When triclinic CuMoF<sub>6</sub> in P-1 is calculated with r2SCAN+U, the volume per atom is 12.9 A^3/atom.